Computed values

r2SCAN meta-GGA run on amorphous indium-zinc oxide (1:2 In:Zn), Zn atom (bonded to 4 O; 2.59 Å from the defect) at interstitial H (charge +1; as a hydroxyl; nearest metals Zn at 2.3 Å, Zn at 2.4 Å, Zn at 2.6 Å, Zn at 2.6 Å and Zn at 2.6 Å) (remark: not checked against measurements; a learned potential made the glass; without the cell's charged background, about 0.2 eV higher per unit of positive charge; with the core hole its sign may differ) finished: initial-state zinc 1s core-electron binding energy minus its mean value in the film without defects = 0.44 eV, initial-state contribution to the Zn 1s binding energy shift, referenced to the same atom with no defect present = 0.13 eV
r2SCAN+rVV10 run on one P atom on free-standing monolayer 1H-MoS2 with two S vacancies, one in each face and as close as they can be, at the transition state for passing through (remark: bonds of the sheet break open) finished: highest harmonic vibrational frequency of the guest (sheet fixed) = 517 cm⁻¹, guest harmonic frequency ω (mode 2 in descending order, sheet held rigid) = 476 cm⁻¹, partial-Hessian harmonic wavenumber of the guest, 3rd highest mode, imaginary reported as negative = -303 cm⁻¹
r2SCAN+rVV10 run on clean GaSb(110), etch step (*Sb)2(*SbH)GaBr → the surface without it + GaBr(g) (GaBr leaving; once the site has reacted with 1 HBr), surface area of 1.58 nm² per cell (remark: it's only for a move to another site; the saddle may be that of another motion) finished: Bader charge on the reacting Ga atom in the transition state = 0.52 e
HSE06 hybrid DFT run on Zn replacing Hf near the interface of an amorphous HfO₂ layer on amorphous InGaZn₄O₇, 1.9 Å into amorphous HfO₂ from interface 2, site bonded to 8 O, E_F at the VBM of amorphous InGaZn₄O₇, vs hcp Zn and hcp Hf (remark: one site in one model; a charge may be bound only by the small cell; a hybrid's energy for a metal is a doubtful reference; not checked against measurements) finished: E_f (q = -1) = 11.13 eV
r2SCAN ΔSCF on HSE06 geometries run on amorphous HfO2 on amorphous In2O3, O atom (bonded to 1 H at 0.97 Å and 2 In at 2.08 to 2.19 Å; bonded to the added H; 3.2 Å into the amorphous In2O3 from the interface) at an In vacancy with added 3 H (charge +2; 3.5 Å into the amorphous In2O3 from the interface) in a stack (remark: atoms' shifts narrowly missed their lab check; one small model of the interface; includes a wider rearrangement of the stack) finished: defect-induced shift in the O 1s binding energy of the same atom = 1.98 eV
HSE06 ΔSCF on r2SCAN geometries run on amorphous In-Ga-Zn oxide (In:Ga:Zn = 1:3:2), metal with a share of the trapped electrons at interstitial H (charge -1; with two electrons trapped on metals) (remark: not checked against measurements; a learned potential made the glass; without the cell's charged background, about 0.2 eV higher per unit of positive charge; some sites may ionize in a larger cell; some sites include a lasting rearrangement of the glass; most sites are probably less stable than at charge +1) finished: In 3d BE shift vs. the defect-free film's In mean (average of 27 In sites) = -0.51 eV, minimum In 3d core-level binding-energy shift over 27 In sites (relative to the In mean in the defect-free film) = -1.05 eV, In 3d BE shift vs. the defect-free film's In mean (highest of 27 sites occupied by In) = 0.06 eV, In 3d XPS binding-energy shift from the element's average in the defect-free film (mean over the 7 sites 3-fold coordinated by O) = -0.59 eV, In 3d XPS binding-energy shift from the element's average in the defect-free film (mean over the 13 sites 4-fold coordinated by O) = -0.46 eV, In 3d XPS binding-energy shift from the element's average in the defect-free film (mean over the 6 sites 5-fold coordinated by O) = -0.50 eV
r2SCAN+rVV10 run on a-Ta₃N₅, one H2 molecule, at one cell's bottleneck, in a ring of 4 Ta and 4 N atoms, centred 1.98 Å from the nearest atom of the undisturbed glass, closest contact H to N 1.89 Å, at the transition state (remark: a learned potential made the glass; for the intact gas, which may also react with the glass) finished: net Bader charge on the molecule = -0.04 e, molecular bond distance d_mol = 0.758 Å, largest single-atom displacement of the glass network = 0.21 Å, strain energy of the glass network = 0.34 eV
r2SCAN on r2SCAN+rVV10 geometries run on bare wurtzite ZnO(10-10), surface Zn atom (bonded to 3 O, and to Cl of the adsorbate; level with the adsorbate-free surface's top heavy atom; Zn-O 1.94 to 2.08 Å, Zn-adsorbate Cl 2.29 Å) beside reacted HCl (split into Cl (on Zn) and H (on O)), coverage 0.75 per nm² (remark: other products may be lower) finished: net Bader charge of the zinc atom in the ground state = 1.26 e, QTAIM charge of Zn in the presence of the core hole, including the hole's charge = 1.83 e
r2SCAN meta-GGA run on amorphous In-Ga-Zn oxide (In:Ga:Zn = 3:2:1), Ga atom (bonded to 4 O; 3.14 Å from the defect) at an O vacancy holding one H (charge -1; as H on metal; the missing O was bonded to 2 In, 1 Ga and 1 Zn; nearest metals Ga at 1.6 Å, In at 2.1 Å, In at 2.2 Å, Zn at 2.9 Å and Zn at 3.0 Å) (remark: such values missed their lab check; a learned potential made the glass; it may ionize in a larger cell; metals trap two of the electrons, and in HSE06 such forms are almost never as stable as charge +1) finished: ⁷¹Ga C_Q = 15.2 MHz, electric-field-gradient (EFG) asymmetry η = 0.20
r2SCAN+rVV10 run on bare Mo(110), band of the rock of CH3 bonded to N (the 2nd highest in wavenumber of 4 such; one mode per cell) at the reacting site before the step NMe2* + H* → HNMe2 (earlier: HNMe2 dissociates at a bond to H), 1.1 nm² cell (remark: not checked against measurements) finished: integrated IR absorption intensity per cell, polarised along the surface normal = 0.0 km/mol
rev-vdW-DF2 run on CH3CH(CH2)N adsorbed on Co/Si-terminated CoSi2(110) finished: adsorbate C–N bond length = 1.47 Å
LC-ωPBE-D3(BJ)/SMD//B3LYP-D4 run on Si-Si bond cleavage in SiH(SiH₃)₂-SiH₃ (a cluster model of silicon) by F⁻ in aqueous solution, 1 extra explicit H2O, 1 M etchant, associative mechanism (remark: this method missed its lab check; with so few waters the separated reactants lie too high, so the etchant seems too reactive) finished: ΔG of the reactant complex vs. separated reactants (25 °C) = 25.3 kJ/mol, relative free energy ΔG of the adduct IM1 at 25 °C (separated reactants taken as zero) = 27.1 kJ/mol, relative Gibbs energy of TS2 (Si-Si cleavage, 25 °C, separated reactants = 0) = 97.0 kJ/mol, Gibbs free energy of the second intermediate (bond cleaved, new group on the central atom) relative to the separated reactants at 25 °C = 85.1 kJ/mol, Gibbs free energy change from the separate reactants to transition state 3 (forming the Si–O bond and transferring H) at 25 °C = 91.4 kJ/mol, ΔG(separated reactants → product complex) at 25 °C = -27.3 kJ/mol
r2SCAN ΔSCF on HSE06 geometries run on HfO₂ on SiO₂/Si(110), Hf atom (bonded to 6 O at 1.89 to 2.72 Å; 5.2 Å from the defect's centre; 2.2 Å into the amorphous HfO2 from the SiO2/HfO2 interface nearest the channel's lower face) at interstitial H (charge -1; 3.7 Å into the amorphous HfO2 from the SiO2/HfO2 interface nearest the channel's lower face) in a stack (remark: atoms' shifts narrowly missed their lab check; one small model of the interface; includes a wider rearrangement of the stack; a final state kept from drawing electrons into an empty level; the frozen core made Hf's shifts 21% too large in test molecules) finished: Hf 4f core-level shift with respect to the mean binding energy in the interior of a-HfO₂ without the defect = -0.16 eV
transition-state theory on rev-vdW-DF2//r2SCAN+rVV10 run on Br-Ge(100) surface (2×1, 1 Br on each dimer atom), etch step (*Ge)2(*GeBr)GeBr + HF(g) → (*Ge)2(*GeBr)GeF + HBr(g) (HF replacing Br), simulation cell of 1.28 nm² (remark: r2SCAN+rVV10 missed its lab check on barriers) finished: log10(r/s⁻¹) for barrier crossing per vacant site from the gas at 1 Torr and 25 °C = -9.3, log10(r/s⁻¹) for barrier crossing per vacant site from the gas at 1 Torr and 250 °C = -4.0, log10(r/s⁻¹) for barrier crossing per vacant site from the gas at 1 Torr and 600 °C = -1.1, log10 of the rate constant in s⁻¹ for reaction from the adsorbed state at 25 °C = -2.8, log10 of the rate constant in s⁻¹ for reaction from the adsorbed state at 250 °C = 3.9
optB88-vdW//rev-vdW-DF2 run on TiI₄ on γ-TiAl(110), Al-terminated, precovered with I (6.6 nm⁻²), in-plane cell area 1.37 nm² (remark: the same calculation in rev-vdW-DF2 missed its lab check on clean surfaces; the surface itself rearranges; may include a further rebuilding of the surface) finished: E_ads (negative if bound) = -0.72 eV
r2SCAN meta-GGA run on C at a Σ = 19 (116)[11̄0] symmetric tilt GB in body-centred cubic W, 1 solute atom per 0.62 nm² (remark: not checked against measurements; the host has moments that may be an artifact) finished: surface segregation energy from an interstitial site in bulk W, solute at its most stable site on either fracture surface (negative if bound) = -3.61 eV